Calculated properties

Crystal & Case & Method & Remark & Bader charge of the reacting W atom at the transition state [e] & Bader charge of the reacting Hf atom at the transition state [e] & Bader charge of the reacting Cl atom at the transition state [e] \\
\hline
clean W(110) surface & reaction HfCl4 → HfCl3* + Cl* at a full inhibitor layer of trimethoxy(propyl)silane (bound by Si(nPr)(OMe)3 → SiC5H13O2* + CH2O* + ½ H2; 2.0 per nm²), less one molecule per cell,, 1.48 nm² supercell & r²SCAN+rVV10 & the reference layer relaxed to a lower form & 0.19 & 2.02 & -0.65 \\